First-principles data

polar orthorhombic (Pca21) Hf0.5Zr0.5O2 with Zn on 3.12% of the cation sites and W on 3.12% of the cation sites, stress-free, one quasi-random Hf15Zr15ZnWO64 cell, uniform polarization reversal with the polar and spacer layers swapping roles | r2SCAN+rVV10 | mean displacement of the anion sublattice relative to the cation sublattice: 0.560 Å | average dynamical charge per anion along the switching path: -1.97 e
polar orthorhombic (Pca21) Hf0.5Zr0.5O2 with Si on 6.25% of the cation sites and uncompensated vacancies on 1.56% of the O sites, stress-free, one quasi-random Hf15Zr15Si2O63 cell, uniform polarization reversal with the polar and spacer layers swapping roles | r2SCAN+rVV10 | mean displacement of the anion sublattice relative to the cation sublattice: 0.405 Å | average dynamical charge per anion along the switching path: -2.00 e
calcium-doped wurtzite ZnO (25% of cation sites), (0001) film with εxx = εyy = -2% in the film plane, one Zn36Ca12O48 SQS supercell, all dipoles reversed together via the layered hexagonal structure | r2SCAN+rVV10 | mean displacement of the anion sublattice relative to the cation sublattice: 1.286 Å | average dynamical charge per anion along the switching path: -1.98 e
polar orthorhombic (Pca21) HfO2 with Ba on 6.25% of the cation sites and Ta on 12.5% of the cation sites, stress-free, one quasi-random Hf26Ta4Ba2O64 cell, uniform polarization reversal with oxygen crossing the cation planes, through Pbcm | r2SCAN+rVV10 | mean displacement of the anion sublattice relative to the cation sublattice: 0.657 Å | average dynamical charge per anion along the switching path: -2.08 e
Hf0.5Zr0.5O2:Be (Pca2₁, 3.12% cation-site substitution, 1.56% of O sites vacant for charge balance), ε = 0% (biaxial), (001) film, Zr16Hf15BeO63 SQS supercell, uniform P reversal, spacer and polar layers trading places | r2SCAN+rVV10 | mean displacement of the anion sublattice relative to the cation sublattice: 0.503 Å | average dynamical charge per anion along the switching path: -2.02 e
Pca2₁ Hf0.5Zr0.5O2 with 12.5% Gd on cation sites and 6.25% F on anion sites, zero stress, single Hf14Zr14Gd4O60F4 SQS cell, homogeneous polarization switching with polar and spacer layers interchanged | r2SCAN+rVV10 | mean displacement of the anion sublattice relative to the cation sublattice: 0.550 Å | average dynamical charge per anion along the switching path: -1.89 e